Q: What does r2SCAN give for hexagonal LaIrAu in P-6m2?
A: The formation energy from the elements is -0.54 eV/atom.